At the r2SCAN molecular dynamics level, the recoil ejection of HfF2 from the surface of fluorinated monoclinic HfO₂(001) with 7.6 bridging F per nm² (kick along the outward normal to the group HfF2 as a whole with ligands that it shared with its neighbours, which has 4 Hf-O and 2 F-Hf bonds to the surface and whose Hf lies 1.13 Å below the highest atom, 1.06 nm² cell at 0 K, one trajectory after a recoil of 15.49 eV, the departing fragment being the kicked atoms with any ligands that hung on them, less any that have broken away) (remark: may be off, as the trajectory didn't conserve energy well) shows a sphere-integrated spin magnetization of the escaping fragment at 15.17 fs of 0.00 Bohr magnetons, a sphere-integrated spin magnetization of the escaping fragment at 31.34 fs of 0.00 Bohr magnetons, a sphere-integrated spin magnetization of the escaping fragment at 49.08 fs of 0.00 Bohr magnetons, a sphere-integrated spin magnetization of the escaping fragment at 70.08 fs of 0.00 Bohr magnetons, a sphere-integrated spin magnetization of the escaping fragment at 94.08 fs of 0.00 Bohr magnetons and a sphere-integrated spin magnetization of the escaping fragment at 127.39 fs of 0.00 Bohr magnetons.